Simulation summary

| Formula | Symmetry | Method | Result |
|---|---|---|---|
| Ba4AgBi3O12 | Im-3m | DFT-HSE06 | calculated band gap in the presence of spin-orbit coupling 0.00 eV |
| Ba6RhN2Br3 | C2/m | r2SCAN+rVV10 | occupation n_4p per Br atom 5.7; occupied Br 4p band centre relative to the VBM -4.03 eV |
| NaThO(AsO4) | C2/c | DFT-r2SCAN | E_f -2.54 eV per atom |
| GeSeCl2 | Pnna | r2SCAN + spin-orbit coupling | valence-band spin splitting Δ_v 0.00 meV; valence-band spin-splitting strength α_v 0.00 eV Å; conduction band spin-splitting energy 0.00 meV; conduction-band spin-splitting constant α 0.00 eV Å |
| K2RhCl2F4 | I4/mmm | DFT-r2SCAN | K-site V_zz 1.52 ×10²¹ V/m²; η_Q(K) 0.00; K quadrupolar coupling constant C_Q (absolute value) 2.22 MHz; highest nuclear quadrupole resonance frequency of potassium 1.11 MHz; Rh-site V_zz -25.6 ×10²¹ V/m²; η_Q(Rh) 0.00 |
| NaO3 | Imm2 | DFT-r2SCAN | C11 35.4 GPa; C12 27.1 GPa; C13 17.2 GPa; C22 89.2 GPa; C23 22.0 GPa; C33 36.8 GPa |
| Ca2ScO3 | Immm | DFT-r2SCAN | E_f -3.13 eV per atom |
| Tl3CeRh2S6 | C2/m | DFT-r2SCAN | NN Rh–S separation 2.40 Å; NN Ce–S separation 2.72 Å; NN Tl–S separation 3.14 Å |
| Ta2V3P2 | C2/m | DFT-r2SCAN | C46 4.6 GPa |
| La10Bi3Sb3 | P-62m | r2SCAN+rVV10 | volume per atom 33.4 Å3/atom |
| Fe2Pd5Pt5 | C2/m | r2SCAN + spin-orbit coupling | MAE per unit volume 4.21 MJ/m³; magnetocrystalline anisotropy (MCA) 2.3 meV per magnetic atom; anisotropy field 16 T; magnetic hardness parameter κ 3.37; theoretical maximum energy product 93 kJ/m³; spin magnetization 0.68 T |
| Fe7Co | Immm | DFT-r2SCAN | occupation n_3d per Fe atom 6.8; normalized first moment of the occupied Fe 3d projected density of states about E_F -2.38 eV; occupation n_3d per Co atom 7.8; normalized first moment of the occupied Co 3d projected density of states about E_F -2.49 eV |
| Ca2PtAl3 | R-3m | DFT-r2SCAN | C11 154 GPa; C12 43.8 GPa; C13 45.5 GPa; C33 169 GPa; C44 56.4 GPa; C14 6.7 GPa |
| Sc8Sb3PTe4 | R-3m | DFT-r2SCAN | occupation n_3d per Sc atom 1.9; normalized first moment of the occupied Sc 3d projected density of states about E_F -2.73 eV; occupation n_5s per Sb atom 1.6; normalized first moment of the occupied Sb 5s projected density of states about E_F -10.00 eV; occupation n_5p per Sb atom 4.0; normalized first moment of the occupied Sb 5p projected density of states about E_F -3.08 eV |
| CsCeTe4 | P4/nbm | r2SCAN+rVV10 | electron density-of-states effective mass 4.8 m_e; electron effective density of states (Nc) at room temperature 2.6e+20 cm⁻³; energy difference from the first conduction band to the next with the same spin 0.00 eV; E_CBM(opposite spin) − E_CBM 0.12 eV; effective hole mass 2.1 m_e; m*_DOS,h 2.5 m_e |
| Fr2Ga2As2O7 | Imm2 | DFT-r2SCAN | avg. Bader charge (Fr) 0.89 e; avg. Bader charge (Ga) 1.95 e; avg. Bader charge (As) 1.73 e; avg. Bader charge (O) -1.31 e |
| Rb2CuTe2 | C2/m | r2SCAN+rVV10 | intraband plasma frequency 2.09 eV; RMS Fermi velocity 4.54 ×10⁵ m/s; product of electrical resistivity ρ and carrier mean free path λ 53.1 ×10⁻¹⁶ Ω m²; minimum unscreened plasma frequency 0.20 eV; largest principal value of ω_p 3.55 eV; ρλ product along the best axis 18.3 ×10⁻¹⁶ Ω m² |
| MgMn2Pt9 | P4/mmm | DFT-r2SCAN | E_f -0.55 eV per atom |
| Sc5MoRu6 | Immm | DFT-r2SCAN | absorptive part of the interband relative permittivity at 0.5 eV 37; absorptive part of the interband relative permittivity at 0.75 eV 27; absorptive part of the interband relative permittivity at 1 eV 12; absorptive part of the interband relative permittivity at 1.25 eV 15; absorptive part of the interband relative permittivity at 1.5 eV 26; absorptive part of the interband relative permittivity at 2 eV 24 |
| Li2YbGeOS3 | Cm | DFT-r2SCAN | volume per atom 17.6 Å3/atom |
| LaZn13 | Fm-3c | DFT-r2SCAN | absorption cross section per unit volume of a small sphere in water from 400 to 700 nm 8.8 μm²/μm³; absorption cross section per unit volume of a small sphere in water from 700 to 1350 nm 3.5 μm²/μm³ |
| RbEuS2 | R-3m | DFT-HSE06 | calculated VBM–CBM gap 1.06 eV |
| Tl2CdCoF6 | P2/m | r2SCAN+U | energy above hull (E_hull) 4 meV per atom; volumetric mass density 7.39 g/cm3; ΔE_f with SOC -2.196 eV per atom |
| Li3CuB3O7 | P-1 | r2SCAN+U | NN B–O separation 1.34 Å; NN Cu–O separation 1.92 Å; NN Li–O separation 1.94 Å |
| natron (Na2CO3·10H2O) | - | r2SCAN+rVV10 | electron density-of-states effective mass 0.57 m_e; electron effective density of states (Nc) at room temperature 1.1e+19 cm⁻³; energy separation between the two lowest conduction bands 1.02 eV; m*_DOS,h 22 m_e; 300 K effective density of valence-band states N_V 2.6e+21 cm⁻³; VB1–VB2 splitting 0.00 eV |
| PdCu6Au | P-6m2 | DFT-r2SCAN | absorptive part of the interband relative permittivity at 0.5 eV 51; absorptive part of the interband relative permittivity at 0.75 eV 66; absorptive part of the interband relative permittivity at 1 eV 21; absorptive part of the interband relative permittivity at 1.25 eV 14; absorptive part of the interband relative permittivity at 1.5 eV 13; absorptive part of the interband relative permittivity at 2 eV 13 |
| BiFe2InO6 | R3 | r2SCAN+U | bulk elastic modulus 157 GPa |
| YAsSe | P4/nmm | DFT-r2SCAN | real part of the dielectric constant at a wavelength of 633 nm -0.79; imaginary part of the dielectric function at 633 nm 4.5 |
| C2H7MnO8P | P21/c | r2SCAN+U+rVV10 | Mn-site V_zz -3.25 ×10²¹ V/m²; η_Q(Mn) 0.15; Mn quadrupolar coupling constant C_Q (absolute value) 26.0 MHz; highest nuclear quadrupole resonance frequency of manganese 7.76 MHz; P-site V_zz 2.86 ×10²¹ V/m²; η_Q(P) 0.67 |
| Ni2GaAl4 | R-3m | DFT-r2SCAN | unscreened intraband plasma energy 6.50 eV; unscreened plasma energy (minimum over polarisation directions) 4.88 eV; first (lowest) plasmon energy 16.10 eV; −Re(ε)/Im(ε) at a wavelength of 633 nm 0.68; percentage of solar radiation absorbed by an opaque slab 33 %; luminous transmittance of a 10 nm thick film 39 % |
| BiSiTe3 | R-3 | r2SCAN+rVV10 | occupation n_6s per Bi atom 2.0; occupied Bi 6s band centre relative to the VBM -10.91 eV; occupation n_6p per Bi atom 2.6; occupation n_3p per Si atom 2.6; occupation n_5s per Te atom 1.8; occupied Te 5s band centre relative to the VBM -11.03 eV |
| RhGa2Sn | Cmcm | DFT-r2SCAN | occupation n_5s per Sn atom 1.4; normalized first moment of the occupied Sn 5s projected density of states about E_F -7.32 eV; occupation n_5p per Sn atom 2.1; normalized first moment of the occupied Sn 5p projected density of states about E_F -4.23 eV |